| Compound | Symmetry | Theory | Formation enthalpy [eV per atom] |
|---|---|---|---|
| Cu3TiO4 | P2/m, no. 10 | r²SCAN+U | -1.60 |